Computed values

crystal, symmetry, observed, functional, shear modulus [GPa], Young's modulus [GPa], Poisson ratio, density [g/cm³], hydrostatic bulk modulus [GPa], universal anisotropy index
AgMg2Sr, "Cmcm, no. 63", -, r²SCAN, 17.3, 44.1, 0.27, 3.74, 32.0, 0.95
VCrF6, "R-3, no. 148", -, r2SCAN+U, 42.1, 93.1, 0.11, 3.75, 34.0, 3.2
Co2TiSc, "Fm-3m, no. 225", -, r²SCAN, 77.6, 194, 0.25, 6.10, 129, 0.03
C16H28N2O5, "P1, no. 1", -, r2SCAN+rVV10, 6.8, 17.3, 0.28, 1.30, 12.2, 2.9
Li3VO4·6H2O, "R3, no. 146", -, r²SCAN, 14.4, 38.9, 0.35, 1.76, 43.3, 0.42
Al3Rh2Ba, "Cmcm, no. 63", -, r²SCAN, 46.6, 121, 0.30, 5.97, 97.6, 0.80
SnCrS3, "R-3, no. 148", -, r2SCAN+rVV10, 18.5, 46.0, 0.24, 4.23, 10.8, 10
elpasolite ErNaCs2Cl6, -, -, r2SCAN+rVV10, 14.7, 36.9, 0.26, 3.74, 25.1, 0.31
LaTeCl, "Pnma, no. 62", -, r2SCAN+rVV10, 31.1, 80.0, 0.28, 5.92, 61.9, 0.23
Mn2Pd8Al, C2/m, -, r²SCAN, 53.1, 144, 0.35, 10.1, 164, 1.5
MnY2S4, "Fd-3m, no. 227", "MnY2S4 (orthorhombic, Cmcm): density 3.975 g/cm³ (X-ray density)", r²SCAN, 26.7, 70.8, 0.32, 3.52, 67.1, 0.23
NiMgCa6, "R-3m, no. 166", -, r²SCAN, 6.5, 17.4, 0.35, 1.83, 19.5, 4.1